DFT results

HgAsP [P3m1, trigonal] by HSE06 + spin-orbit coupling => intrinsic Seebeck coefficient at room temperature -360 μV/K, intrinsic Seebeck coefficient at 600 K -191 μV/K, intrinsic Seebeck coefficient at 900 K -134 μV/K
Au<sub>5</sub>Cs<sub>7</sub>O<sub>2</sub> [Immm, orthorhombic] by r2SCAN + spin-orbit coupling (remark: The undoped crystal's own electrons and holes change the coefficient by 10 μV/K or more up to 10¹⁹ per cm³ at 900 K, and the second set's often at heavier doping and lower temperature too. Those values, of which some even have their sign reversed, hang on the gap, and on giving electrons and holes the same relaxation time. r2SCAN usually makes a gap too narrow. HSE06 gives these bands a gap of 1.71 eV) => intrinsic Seebeck coefficient at 600 K -721 μV/K, intrinsic Seebeck coefficient at 900 K -533 μV/K